Simulation summary

With DFT (PBEsol), we obtain for Ga4AlBAs6 (Cm) a mean distance from the As site to its first shell of neighbours of 2.381 Å. Calculations on GaY2BAs4 (#6) with DFT (PBEsol) yield a mean distance from the As site to its first shell of neighbours of 2.248 Å. Calculations on Al3BAs4 (#8) with DFT (PBE) yield a mean distance from the As site to its first shell of neighbours of 2.353 Å. With DFT (PBE), we obtain for InGaAlAs3 (Cm) a mean distance from the As site to its first shell of neighbours of 2.540 Å. With DFT (r2SCAN), we obtain for Sn4SiGeAs8 (#6) a mean distance from the As site to its first shell of neighbours of 2.557 Å.